DFT results

Q: What does DFT (PBEsol) give for a (110) thin film of RuIr (~8 Å slab cut parallel to the {100} planes of the cubic parent structure)?
A: The density of states within about 0.2 eV of the Fermi energy is 1.227 states/eV per atom.

Q: What does rSCAN give for the (110) facet of orthorhombic WMoSi4 (Cmme) (d_slab = 7.8 Å)?
A: The density of states within about 0.2 eV of the Fermi energy is 0.397 states/eV per atom.

Q: What does DFT (PBEsol) give for a (110) thin film of TaNb3 (approximately 12 Å thick, with Au on the outermost Nb sites)?
A: The density of states within about 0.2 eV of the Fermi energy is 1.035 states/eV per atom.

Task: estimate the DFT (PBE) result for a (001) thin film of palladium (approximately 14 Å thick, with Cu on the outermost Pd sites) (remark: doubtful).
Answer: density of states within about 0.2 eV of the Fermi energy 1.357 states/eV per atom and largest local spin magnetic moment μ_spin 0.357 μ_B

Q: What does DFT (PBE) give for the (10-10) facet of NiAs-type molybdenum mononitride (P6_3/mmc) (d_slab = 5.0 Å)?
A: The density of states within about 0.2 eV of the Fermi energy is 0.555 states/eV per atom.

Task: estimate the DFT-LDA result for the (100) facet of FeB-type titanium monosilicide (d_slab = 12.9 Å).
Answer: density of states within about 0.2 eV of the Fermi energy 0.527 states/eV per atom

Q: What does DFT (PBE) give for the (110) facet of tetragonal ScAg2 (I4/mmm) (d_slab = 10.1 Å)?
A: The density of states within about 0.2 eV of the Fermi energy is 0.698 states/eV per atom.

Q: What does DFT (PBE) give for the (100) facet of tetragonal germanium arsenide (d_slab = 13.1 Å)?
A: The density of states within about 0.2 eV of the Fermi energy is 0.461 states/eV per atom.

Task: estimate the LDA (VWN) result for the (100) facet of orthorhombic CoFe (Cmmm) (d_slab = 8.3 Å).
Answer: density of states within about 0.2 eV of the Fermi energy 1.099 states/eV per atom, spin polarization near the Fermi level -68.50 % and largest local spin magnetic moment μ_spin 2.808 μ_B

Q: What does DFT (PBEsol) give for tetragonal HfTiN2 (P4/mmm)?
A: The density of states within about 0.2 eV of the Fermi energy is 0.400 states/eV per atom and the mean magnitude of the group velocity on the Fermi surface is 7.478 10⁵ m/s.

Q: What does PBE+rVV10L give for a (010) film of FeNiB2 (about 7 Å thick (on the ordered crystal's own axes), with Pd for the outermost Fe)?
A: The density of states within about 0.2 eV of the Fermi energy is 0.421 states/eV per atom, the spin polarization near the Fermi level is 5.87 % and the largest local spin magnetic moment μ_spin is 0.898 μ_B.

Task: estimate the DFT (PBEsol) result for a freestanding sheet of rhombohedral TaAsBr (R3m) (3-layer slab).
Answer: density of states within about 0.2 eV of the Fermi energy 0.979 states/eV per atom